Computed values

Calculations on PtSc in Pnma, no. 62 with r2SCAN yield a magnetic moment per atom of 0.00 Bohr magnetons per atom.